formula	symmetry	method	mean Bader basin volume V_Bader of Ba [Å³]	mean Bader basin volume V_Bader of Sr [Å³]	mean Bader basin volume V_Bader of Hf [Å³]	mean Bader basin volume V_Bader of Sn [Å³]	mean Bader basin volume V_Bader of O [Å³]
Ba1 Hf1 O6 Sn1 Sr1	F-43m, no. 216	DFT-r2SCAN	21.6	17.3	9.6	9.4	13.7